Computed values

crystal & symmetry & case & method & remark & result \\
\hline
Mo2VSe5Te & #8 & ultrathin sheet, 1L nanosheet & LDA & - & D(E) averaged from about 0.2 eV below to about 0.2 eV above EF 0.322 states/eV per atom; spin polarization near EF -1.54 %; largest local spin magnetic moment μ_spin 0.806 μ_B \\
Fe8Sn & #139 & - & PBEsol & - & D(E) averaged from about 0.2 eV below to about 0.2 eV above EF 1.181 states/eV per atom; spin polarization near EF 17.18 %; largest local spin magnetic moment μ_spin 1.528 μ_B \\
(110)-oriented LaZnSi surface & #109 & film 6.0 angstroms in thickness & r²SCAN+SOC & - & D(E) averaged from about 0.2 eV below to about 0.2 eV above EF 0.535 states/eV per atom \\
(11-20)-oriented InSn2Te3 surface & #164 & film 4.4 angstroms in thickness & PBEsol & - & D(E) averaged from about 0.2 eV below to about 0.2 eV above EF 0.411 states/eV per atom \\
(100)-oriented BaPtGa surface & #129 & film 9.3 angstroms in thickness & PBEsol & - & D(E) averaged from about 0.2 eV below to about 0.2 eV above EF 0.671 states/eV per atom \\
InSnBi & - & (100) surface slab, ~9 Å thick & vdW-DF & doubtful & D(E) averaged from about 0.2 eV below to about 0.2 eV above EF 0.493 states/eV per atom \\
PtAs & #194 & - & HSE06 & - & D(E) averaged from about 0.2 eV below to about 0.2 eV above EF 0.433 states/eV per atom; average electron speed at the Fermi level 7.417 10⁵ m/s \\
(110)-oriented AgAl3 surface & #129 & film 10.2 angstroms in thickness & optB86b-vdW & - & D(E) averaged from about 0.2 eV below to about 0.2 eV above EF 0.475 states/eV per atom \\
(10-10)-oriented Ti2Co3Ga surface & #164 & film 3.5 angstroms in thickness & PBEsol & - & D(E) averaged from about 0.2 eV below to about 0.2 eV above EF 1.035 states/eV per atom; largest local spin magnetic moment μ_spin 0.000 μ_B \\
(11-20)-oriented Ba2PtGa surface & #160 & film 9.0 angstroms in thickness & r²SCAN+D3(BJ)-ATM & - & D(E) averaged from about 0.2 eV below to about 0.2 eV above EF 0.763 states/eV per atom \\
BaSr2Ca3 & P4/mmm & (110) surface, 13.0 Å film & r²SCAN+SOC & doubtful & D(E) averaged from about 0.2 eV below to about 0.2 eV above EF 1.325 states/eV per atom \\
(10-10)-oriented CaY2Cu6 surface & #191 & film 12.5 angstroms in thickness & SG4 & doubtful & D(E) averaged from about 0.2 eV below to about 0.2 eV above EF 0.629 states/eV per atom \\
La5RuSn2 & - & (010) surface slab, ≈12-Å-thick layer, indices in the ordered crystal's lattice basis & r2SCAN & - & D(E) averaged from about 0.2 eV below to about 0.2 eV above EF 0.896 states/eV per atom \\
(001)-oriented Sc2NO surface & #15 & film 4.4 angstroms in thickness & HISS & - & D(E) averaged from about 0.2 eV below to about 0.2 eV above EF 0.471 states/eV per atom \\
RbCuCl3 & #140 & - & BEEF-vdW & - & D(E) averaged from about 0.2 eV below to about 0.2 eV above EF 0.198 states/eV per atom \\
(10-10)-oriented LuPdAl surface & #189 & film 18.6 angstroms in thickness & PBEsol & - & D(E) averaged from about 0.2 eV below to about 0.2 eV above EF 0.693 states/eV per atom \\
(110)-oriented ScTiCu4Al2 surface & #141 & film 8.6 angstroms in thickness & HSE06 & - & D(E) averaged from about 0.2 eV below to about 0.2 eV above EF 0.408 states/eV per atom \\
(11-20)-oriented Ru3Ir2Ni surface & #156 & film 5.4 angstroms in thickness & r²SCAN+rVV10 & - & D(E) averaged from about 0.2 eV below to about 0.2 eV above EF 1.553 states/eV per atom \\
Pd2B & Pnnm & (010) surface, 7.6 Å film & SG4 & doubtful & D(E) averaged from about 0.2 eV below to about 0.2 eV above EF 0.323 states/eV per atom \\
(010)-oriented Y6AsSe5 surface & #12 & film 12.1 angstroms in thickness & PBEsol & - & D(E) averaged from about 0.2 eV below to about 0.2 eV above EF 0.462 states/eV per atom \\
(11-20)-oriented MgYPt4Al2 surface & #166 & film 10.7 angstroms in thickness & r2SCAN & - & D(E) averaged from about 0.2 eV below to about 0.2 eV above EF 0.403 states/eV per atom \\
TaIr2Cu & I4/mmm & (100) surface, 4.0 Å film & rev-vdW-DF2 & - & D(E) averaged from about 0.2 eV below to about 0.2 eV above EF 0.865 states/eV per atom \\
Hf3ZrC2Sn2 & P3m1 & (11-20) surface, 8.3 Å film & PBEsol & - & D(E) averaged from about 0.2 eV below to about 0.2 eV above EF 0.504 states/eV per atom \\
HfMn2P2 & #139 & - & LDA & - & D(E) averaged from about 0.2 eV below to about 0.2 eV above EF 0.700 states/eV per atom \\
(101)-oriented HfPt2 surface & #139 & film 12.7 angstroms in thickness & HSE06 & - & D(E) averaged from about 0.2 eV below to about 0.2 eV above EF 0.327 states/eV per atom \\
ScFeC2 & #129 & - & MGGAC & - & D(E) averaged from about 0.2 eV below to about 0.2 eV above EF 0.413 states/eV per atom; spin polarization near EF -21.80 %; largest local spin magnetic moment μ_spin 2.260 μ_B \\
IrRh2Pt & R-3m & (11-20) surface, 8.1 Å film & PBEsol & - & D(E) averaged from about 0.2 eV below to about 0.2 eV above EF 1.535 states/eV per atom \\
IrPt & R-3m & (10-11) surface, 9.5 Å film & PBEsol & - & D(E) averaged from about 0.2 eV below to about 0.2 eV above EF 1.410 states/eV per atom \\
Si3C2Ge & #8 & - & HSE06 & - & D(E) averaged from about 0.2 eV below to about 0.2 eV above EF 0.130 states/eV per atom \\
(101)-oriented AuCu I surface & - & film 15.5 angstroms in thickness & r2SCAN & doubtful & D(E) averaged from about 0.2 eV below to about 0.2 eV above EF 0.286 states/eV per atom \\
(100)-oriented Ni3In surface & #139 & film 5.7 angstroms in thickness & PBEsol & doubtful: the average over energy may be far from the value at the Fermi level itself, and can even change the other way & D(E) averaged from about 0.2 eV below to about 0.2 eV above EF 1.542 states/eV per atom \\
Y3C & - & (11-20) surface slab, thickness of about 7 Å, with substitution of the outermost Y by La & PBEsol & - & D(E) averaged from about 0.2 eV below to about 0.2 eV above EF 1.000 states/eV per atom \\